First-principles data

ordered In$_{0.75}$Ga$_{0.25}$Se$_{0.25}$S$_{0.75}$ [Pm, no. 6], -3% biaxial strain in the (001) plane, other dimensions held by PBEsol (remark: doubtful: it relaxed to a cell whose proportions differ from the given one's by over 8%; without LO-TO splitting) → highest zone-center phonon frequency 332 cm⁻¹
ZrTa$_{3}$Ge$_{2}$ [I4mm, no. 107] by r2SCAN → density of states within about 0.2 eV of the Fermi level 0.316 states/eV per atom, Drude plasma energy (mean over directions) 3.662 eV, Drude plasma energy (in the basal plane) 4.211 eV, Drude plasma energy (along c) 2.184 eV, resistivity times mean free path, ρλ (mean over directions) 21.54 10⁻¹⁶ Ω m², resistivity times mean free path, ρλ (in the basal plane) 17.20 10⁻¹⁶ Ω m²
BaSeSO$_{6}$ [R3, no. 146] by PET-OMAD-S+D3(BJ) (machine-learned potential) → volume 22.2 Å³ per atom
CdSnS2 [C2/m], +2.4% biaxial strain in the (001) plane by HSE06 → calculated band gap 0.29 eV
YSc$_{2}$InN$_{4}$ [P4/mmm, no. 123], +2% biaxial strain in the (001) plane by SOGGA → volume 12.7 Å³ per atom
Ga3P2Sb [P-4m2] by HSE06 → density 4.727 g/cm³, mean distance to the nearest neighbour 2.449 Å, lattice constant a 4.025 Å, lattice constant c 17.04 Å, mean distance from the Ga site to its 4 nearest neighbours 2.466 Å
Zn$_{2}$PtAg [P4/mmm, no. 123] by LDA+SOC (remark: doubtful) → mean Fermi velocity 9.062 10⁵ m/s
In3GaAs4 [Pmm2] by PBEsol+D3(BJ) → volume 26.0 Å³ per atom
Nb$_{3}$RuCN$_{3}$ [Pm, no. 6] by r2SCAN → volume 10.8 Å³ per atom
La$_{2}$Pt$_{2}$Zn [C2/m, no. 12] by optPBE-vdW → density of states within about 0.4 eV of the Fermi level 0.755 states/eV per atom
ordered KNa$_{0.5}$Li$_{0.5}$ZnS$_{2}$ [C222, no. 21] by WC → formation energy -1.17 eV per atom
YCuOSe [P4/nmm, no. 129] by PET-OMat-S (machine-learned potential) → shear modulus (Hill average) 33.96 GPa, Young's modulus (Hill average) 89.22 GPa, elastic constant C11 168.7 GPa, elastic constant C12 49.47 GPa, elastic constant C13 51.19 GPa, elastic constant C33 99.12 GPa